Computed values

crystal & space group & functional & remark & compression modulus [GPa] \\
\hline
Fe₃CoNi₂ & P4/mmm, #123 & SevenNet-0 (machine-learned potential) & - & 141 \\
Co₂Pt₅IrSi₈ & Cm, #8 & MACE-MPA-0 (machine-learned potential) & - & 198 \\
Mg₄CGe & P4/mmm, #123 & PBE & doubtful: the cell is unstable against strain in DFT & 65 \\
MgZnGa4O8 & F-43m & SevenNet-0 (machine-learned potential) & - & 161 \\
TaW₂SiGe₅ & Cm, #8 & PET-MAD-S 1.6 (machine-learned potential) & - & 166 \\
PbZnTe₂ & R3̄m, #166 & PBEsol & - & 53 \\
MnVBi₂ & P3̄m1, #164 & SevenNet-0 (machine-learned potential) & - & 56 \\
Ge₃C₂Si & P6₃/mmc, #194 & PBEsol & - & 112 \\
Re₃Mn₃Pt₂ & Amm2, #38 & PET-OMat-S (machine-learned potential) & - & 277 \\
Hf₄N₄SO & Cm, #8 & SevenNet-0+D3(BJ) (machine-learned potential) & - & 23 \\
Sn3Se2Te & P-3m1 & PBE & - & 46 \\
SnGe & F4̄3m, #216 & PBE & - & 43 \\